rhombohedral AsCdPSn (#160) | DFT (r2SCAN) | N(E) within ~0.2 eV of EF 0.056 states/eV per atom
tetragonal Au₂Ta (#139) | optB88-vdW | N(E) within ~0.2 eV of EF 0.728 states/eV per atom | ⟨vF⟩ 3.725 10⁵ m/s
rhombohedral AgBCu₂ (#160) | r2SCAN+SOC | N(E) within ~0.2 eV of EF 0.322 states/eV per atom
L10 AuCu, +2% [110] uniaxial strain | TPSS | N(E) within ~0.2 eV of EF 0.298 states/eV per atom | ⟨vF⟩ 10.10 10⁵ m/s | energy relative to the unstrained structure 0.706 meV atom⁻¹ | uniaxial stress (+ tensile, − compressive) -0.558 GPa
Ti2TaSn (P4/mmm) | optB86b-vdW | N(E) within ~0.2 eV of EF 0.725 states/eV per atom | ⟨vF⟩ 3.501 10⁵ m/s
triclinic AuCl₆Zr (#2), (010) plane strained biaxially by -3%, remaining dimensions unchanged | vdW-DF3-opt2 | N(E) within ~0.2 eV of EF 0.562 states/eV per atom | energy relative to the unstrained structure 12.78 meV atom⁻¹ | ⟨σ∥⟩ (tension positive) -2.965 GPa
orthorhombic Mo₃Ta (#63) | DFT (r2SCAN) | N(E) within ~0.2 eV of EF 0.461 states/eV per atom
orthorhombic Nb₃Pd (#65) | hybrid DFT (HSE06) (remark: doubtful) | N(E) within ~0.2 eV of EF 0.661 states/eV per atom
tetragonal Co₂HfSi₂ (#139), under an applied pressure of 6 GPa | WC | N(E) within ~0.2 eV of EF 0.476 states/eV per atom
Sc2TiCu3 (Cmmm), on the lattice of Sc2TiPd3 | rev-vdW-DF2 | N(E) within ~0.2 eV of EF 1.133 states/eV per atom | near-EF spin polarization 27.04 % | largest on-site spin moment 0.550 μ_B
YRh3Al2 (P6/mmm), on the lattice of YCu3Al2 | DFT (r2SCAN) | N(E) within ~0.2 eV of EF 0.596 states/eV per atom | Drude ħω_p (rms average over x, y and z) 5.496 eV | in-plane Drude plasma frequency 3.977 eV | c-axis Drude plasma frequency 7.681 eV | direction-averaged ρλ 9.541 10⁻¹⁶ Ω m² | product of resistivity and electron mean free path in the ab plane 14.63 10⁻¹⁶ Ω m²
HfSnSe4 (C2/m) | DFT (r2SCAN) | N(E) within ~0.2 eV of EF 0.160 states/eV per atom
Hf3S2Se2Te2 (P3m1) | optB88-vdW | N(E) within ~0.2 eV of EF 0.193 states/eV per atom
orthorhombic CoNi₄Pd (#65) | DFT-PBEsol | N(E) within ~0.2 eV of EF 1.370 states/eV per atom | near-EF spin polarization -79.18 % | GH 105.0 GPa | E_VRH 272.3 GPa | largest on-site spin moment 1.849 μ_B | isotropic Poisson ratio (VRH) 0.297
rhombohedral CoMoRu₄ (#146), +1.6% isotropic strain within the (0001) plane | DFT (LDA) | N(E) within ~0.2 eV of EF 1.203 states/eV per atom
tetragonal AuCd₂Zr (#123) | optB88-vdW | N(E) within ~0.2 eV of EF 0.860 states/eV per atom | ⟨vF⟩ 4.200 10⁵ m/s
monoclinic Te₄TiZr (#12) | vdW-DF3-opt1 | N(E) within ~0.2 eV of EF 0.394 states/eV per atom
hexagonal CuLuSi (#186), +3% isotropic strain within the (0001) plane | mTASK | N(E) within ~0.2 eV of EF 0.109 states/eV per atom
tetragonal AlBaPdSi₂ (#107) | DFT (r2SCAN) | N(E) within ~0.2 eV of EF 0.325 states/eV per atom | Drude ħω_p (rms average over x, y and z) 4.483 eV | in-plane Drude plasma frequency 4.460 eV | c-axis Drude plasma frequency 4.528 eV | direction-averaged ρλ 18.44 10⁻¹⁶ Ω m² | product of resistivity and electron mean free path in the ab plane 18.85 10⁻¹⁶ Ω m²
tetragonal Mo₆NbTa (#123) | hybrid DFT (HSE06) | N(E) within ~0.2 eV of EF 0.380 states/eV per atom
tetragonal Al₂TaW₃ (#123) | DFT (LDA) | N(E) within ~0.2 eV of EF 0.649 states/eV per atom
Mo4ZnC2P (P-6m2) | optB86b-vdW | N(E) within ~0.2 eV of EF 0.485 states/eV per atom
rhombohedral Sb₂Sc₃ (#166) | DFT (LDA) | N(E) within ~0.2 eV of EF 1.032 states/eV per atom
VCo3Al2 (P4/mmm) | DFT (LDA) | N(E) within ~0.2 eV of EF 0.993 states/eV per atom | near-EF spin polarization 34.23 % | largest on-site spin moment 0.542 μ_B
ZrNb3C3 (R3m), at 4.5 GPa | r2SCAN+SOC (remark: doubtful: the average over energy may be far from the value at the Fermi level itself, and can even change the other way) | N(E) within ~0.2 eV of EF 0.621 states/eV per atom
LaYInZn (F-43m) | PBEsol+SOC | N(E) within ~0.2 eV of EF 0.919 states/eV per atom | ⟨vF⟩ 2.492 10⁵ m/s | GH 27.88 GPa | E_VRH 72.29 GPa | elastic stiffness c11 78.95 GPa | elastic stiffness c12 49.37 GPa
rhombohedral As₂CdZn₂ (#166) | HSE12s | N(E) within ~0.2 eV of EF 0.146 states/eV per atom
monoclinic AsI₄La₄P (#12), at the lattice parameters of La₄AsPBr₄ | rev-vdW-DF2 | N(E) within ~0.2 eV of EF 0.315 states/eV per atom
monoclinic As₂Ba (#11), at the lattice parameters of CaAs₂ | DFT (r2SCAN) | N(E) within ~0.2 eV of EF 0.134 states/eV per atom
hexagonal BaCa (#194), at the lattice parameters of BaSr | HISS+SOC | N(E) within ~0.2 eV of EF 1.339 states/eV per atom | ⟨vF⟩ 2.964 10⁵ m/s
cubic GaIrRhZn (#216), -1.5% isotropic strain within the (110) plane | r2SCAN+SOC | N(E) within ~0.2 eV of EF 0.238 states/eV per atom | ⟨vF⟩ 9.040 10⁵ m/s | energy relative to the unstrained structure 7.951 meV atom⁻¹ | ⟨σ∥⟩ (tension positive) -6.540 GPa
hexagonal CuGeTa (#194), at the lattice parameters of ZrCuGe | DFT (r2SCAN) | N(E) within ~0.2 eV of EF 0.372 states/eV per atom | Drude ħω_p (rms average over x, y and z) 2.954 eV | in-plane Drude plasma frequency 2.592 eV | c-axis Drude plasma frequency 3.570 eV | direction-averaged ρλ 23.92 10⁻¹⁶ Ω m² | product of resistivity and electron mean free path in the ab plane 29.42 10⁻¹⁶ Ω m²